DFT results

compound, symmetry, case, functional, remark, result
TiRhZn, P-3m1, -, PBEsol, -, density of states within about 0.4 eV of the Fermi energy 0.576 states/eV per atom
AgIn4Bi, Pm, -, PBEsol, -, density of states within about 0.4 eV of the Fermi energy 0.416 states/eV per atom
BSe, P-3m1, "two-dimensional crystal, 3-layer slab", rVV10, -, ionization potential (IP) 5.22 eV
Co3SiGe2, P-3m1, -, PBEsol, -, formation enthalpy -0.23 eV/atom
Ni5CuGe2, Pbam, -, optB88-vdW, -, density of states within about 0.4 eV of the Fermi energy 0.503 states/eV per atom
LaAg4Al2, -, "slab model of the (100) surface, thickness: approx. 10 Å, indexing: ordered cell, substitution: Cu for outermost Ag", HSEsol, -, theoretical VBM–CBM gap 0.00 eV
ordered Sn0.375Si0.125Ge0.5, Cm, "neutral Ge vacancy (V_Ge) (site 8 of 8), 48-atom supercell, referenced to the pure elements", HSE06, doubtful: it includes the strain energy of another functional's geometry, defect formation energy 2.25 eV
CoNiAl6, P-6m2, "Pt substituting for Ni, 1 in 4", revTPSS, doubtful: it includes the strain energy of another functional's geometry, ΔE_sub -0.73 eV
Zr5Sn3, P63/mcm, "Sb substituting for Sn, 1 in 12", SOGGA, doubtful: it includes the strain energy of another functional's geometry, ΔE_sub -0.35 eV
Ti8C3N4, C2/m, "B substituting for C (site 2 of 2), 1 in 6", PBEsol, -, ΔE_sub 0.94 eV
Ti2VC, P63/mmc, "(11-20) surface, d_slab = 7.3 Å", AM05, -, workfunction 2.82 eV
KBa2BiO, P2/m, "S incorporated on the O sublattice (S_O), 1 in every 6 substituted", HSE06, -, ΔE_sub 1.34 eV
Ag3Al, C2/m, "Ga substituting for Al, 1 in 8", r²SCAN, -, density of states within about 0.4 eV of the Fermi energy 0.269 states/eV per atom
Ca3Pt6PdB2, C2/m, "Au substituting for Pt, 1 in 18", r²SCAN+rVV10+SOC, -, density of states within about 0.4 eV of the Fermi energy 0.247 states/eV per atom
Ti3VC2Sb2, P3m1, "(11-20) surface, d_slab = 4.8 Å", LDA, -, workfunction 4.34 eV
Ir5Rh4, I4/mmm, "(100) surface, d_slab = 16.1 Å", HSE06, -, density of states within about 0.2 eV of the Fermi energy 0.811 states/eV per atom